First-principles data

Sn_Al (8-fold site) in orthorhombic Pd₅Al₃ [Pbam, orthorhombic] (1 of 12 replaced) was studied in DFT-HSE06, where its substitution energy equals 1.46 eV. Ag_Mn in rhombohedral MnO [R-3m, rhombohedral] (biaxial ε_∥ = -3.6% on (0001), doping level 1/14) was studied in DFT-PBEsol, where its substitution energy equals 1.46 eV. Within SevenNet-0 (machine-learned potential), Ni substituting for Pd (site 1 of 2) in Hf5Pd3 [P4/mmm] (1 in 12) is found to have a substitution energy of 0.64 eV. Mo substituting for Ti in Ti3Al [P63/mmc] (1 in 18) was studied in DFT-HSE06 (remark: doubtful: it includes the strain energy of another functional's geometry), where its substitution energy equals 0.15 eV. Bi substituting for Al (6-fold site) in delta-Al3Ni2 (1 in 18) was studied in DFT (LDA) (remark: doubtful: it includes the strain energy of another functional's geometry), where its substitution energy equals 2.53 eV. Within DFT-r2SCAN, Sb_Sn (next to 2 Ge, 1 Si and 1 Sn) in monoclinic Sn₃Ge₄Si₅ [Cm, monoclinic] (1 of 6 replaced) is found to have a substitution energy of 0.58 eV. As_Sn in monoclinic GeSi₃C₃Sn [Pm, monoclinic] (1 of 4 replaced) was studied in DFT-HSE06 (remark: doubtful: it includes the strain energy of another functional's geometry), where its substitution energy equals 0.94 eV. Ti_Zr (site 1 of 2) in hexagonal Zr₄C₂TeSe [P-6m2, hexagonal] (1 of 16 replaced) was studied in DFT-r2SCAN, where its substitution energy equals 0.67 eV. N_P (site 1 of 2) in trigonal In₆P₂As₃Sb [P3m1, trigonal] (1 of 6 replaced) was studied in DFT-HSE06 (remark: doubtful: it includes the strain energy of another functional's geometry), where its substitution energy equals 1.95 eV. Al substituting for Ge in HfGeS [P4/nmm] (1 in 8) was studied in SevenNet-l3i5 (machine-learned potential), where its substitution energy equals 0.11 eV. Within BEEF-vdW, Mo_Ti in orthorhombic ZrTiTa₂N₄ [Pmm2, orthorhombic] (1 of 4 replaced) (remark: doubtful: it includes the strain energy of another functional's geometry) is found to have a substitution energy of 2.69 eV. Zn_Al in rhombohedral TaIrCoAl [R3m, rhombohedral] (1 of 8 replaced) was studied in DFT-r2SCAN, where its substitution energy equals 1.38 eV. Si_As (site 3 of 5) in monoclinic In₄Ga₄P₃As₅ [Pm, monoclinic] (1 of 10 replaced) was studied in DFT (LDA) (remark: doubtful: it includes the strain energy of another functional's geometry), where its substitution energy equals 1.31 eV. Zn_Cd in orthorhombic CsMg₂Cd₂As₃ [Pmmm, orthorhombic] (1 of 8 replaced) was studied in DFT-HSE06 (remark: doubtful: it includes the strain energy of another functional's geometry), where its substitution energy equals -0.17 eV. Within PET-MAD-S 1.6 (machine-learned potential), Cu substituting for Hg in MgHgZnTe3 [Cm] (1 in 6) is found to have a substitution energy of 0.41 eV. O_N (site 3 of 3) in rhombohedral ordered Sc₀.₆Al₀.₄N [R-3m, rhombohedral] (1 of 20 replaced) was studied in DFT (LDA) (remark: doubtful: it includes the strain energy of another functional's geometry), where its substitution energy equals -2.75 eV. Ga substituting for Ge (site 12 of 13) in SnGe13 [P1] (1 in 26) was studied in PET-OMAD-S (machine-learned potential), where its substitution energy equals -0.06 eV. Within DFT (LDA), Ta_Al (site 2 of 2) in D022 NbAl₃ (1 of 27 replaced) (remark: doubtful: it includes the strain energy of another functional's geometry) is found to have a substitution energy of 2.10 eV. Zn_In (site 1 of 3) in cubic Au₄In₇Bi [P-43m, cubic] (1 of 14 replaced) was studied in DFT-PBEsol, where its substitution energy equals 0.34 eV. Within DFT-r2SCAN, Tl_Al in rhombohedral V₇Al [R-3m, rhombohedral] (1 of 4 replaced) is found to have a substitution energy of 1.66 eV. Within r2SCAN+D3(BJ)-ATM, Sn substituting for In (site 4 of 6) in In3GaSe2S2 [P3m1] (1 in 18) is found to have a substitution energy of 1.66 eV. Within DFT-HSE06, Bi_Sb in monoclinic Ba₂LaSbO₆ [C2/m, monoclinic] (1 of 4 replaced) (remark: doubtful: it includes the strain energy of another functional's geometry) is found to have a substitution energy of 2.84 eV. Within DFT-PBEsol, C_N (site 3 of 8) in monoclinic InGa₄Al₃N₈ [Pm, monoclinic] (1 of 16 replaced) is found to have a substitution energy of 3.91 eV. Within N12, Ga_Al in tetragonal LaYAl₂ [P4/mmm, tetragonal] (1 of 16 replaced) (remark: doubtful: it includes the strain energy of another functional's geometry) is found to have a substitution energy of -0.39 eV. Ni_Mn in tetragonal TiMnRh₂ [P4/mmm, tetragonal] (1 of 8 replaced) was studied in DFT-PBEsol, where its substitution energy equals 0.28 eV. W_Ta in trigonal TaNbMo₂C₂ [P3m1, trigonal] (1 of 4 replaced) was studied in MACE-MPA-0 (machine-learned potential), where its substitution energy equals 0.95 eV. Ge_Sn (site 2 of 2) in monoclinic MgSn₄Se₅ [C2/m, monoclinic] (1 of 12 replaced) was studied in DFT-r2SCAN (remark: doubtful: a reported test of magnetic order or of stability may not show what is said of it), where its substitution energy equals 0.55 eV. Ta_Zr (14-fold site) in tetragonal Zr₃Pt₅ [P4/mmm, tetragonal] (1 of 12 replaced) was studied in DFT-HSE06 (remark: doubtful), where its substitution energy equals 0.98 eV. Within DFT-r2SCAN, Pd_Ag (8-fold site) in hexagonal SrAg₄Zn [P-6m2, hexagonal] (1 of 24 replaced) is found to have a substitution energy of -0.68 eV. P_C in monoclinic TiNb₂C₂ [C2/c, monoclinic] (1 of 12 replaced) was studied in GAM (remark: doubtful: it includes the strain energy of another functional's geometry), where its substitution energy equals 0.69 eV. Within r2SCAN+D3(BJ), Zn_Pd (next to 11 Ag and 1 Pd) in orthorhombic Pd₃Ag₁₃ [Amm2, orthorhombic] (1 of 6 replaced) is found to have a substitution energy of 0.27 eV. As substituting for N (site 1 of 3) in Mg2TiSiN4 [Pmn21] (1 in 16) was studied in DFT-HSE06, where its substitution energy equals 4.10 eV.